Simulation summary

- tetragonal Ba2PtH4 (I4/mmm): PET-OMat-S (machine-learned potential) mean atomic volume 17.9 Å^3/atom
- Al3P2As (P3m1): DFT-PBEsol mean atomic volume 21.2 Å^3/atom
- tetragonal V2NiCu (P4/mmm): r2SCAN+SOC mean atomic volume 11.9 Å^3/atom
- rhombohedral CdIn4As4Se (R3m): DFT (r2SCAN) mean atomic volume 28.6 Å^3/atom
- rhombohedral CdHfO3 (R-3), +1.6% isotropic strain within the (10-10) plane: PET-OMAD-S (machine-learned potential) mean atomic volume 13.2 Å^3/atom
- tetragonal ScW2Si2 (P4/mbm): DFT-PBEsol mean atomic volume 15.1 Å^3/atom
- rhombohedral MgBiO3 (R-3), +2% isotropic strain within the (10-10) plane: hybrid DFT (HSE06) mean atomic volume 13.7 Å^3/atom
- La2NiZnB (P4/mmm): DFT-PBEsol mean atomic volume 21.6 Å^3/atom
- tetragonal HfAsP (P4/nmm): DFT-PBEsol mean atomic volume 16.9 Å^3/atom
- hexagonal Nb4AlSnC2 (P-6m2): r2SCAN+SOC mean atomic volume 15.2 Å^3/atom
- monoclinic Sn3SeTe2 (C2/m): DFT (r2SCAN) mean atomic volume 30.5 Å^3/atom
- Pt2NiZn (Cmmm): DFT-PBEsol mean atomic volume 13.3 Å^3/atom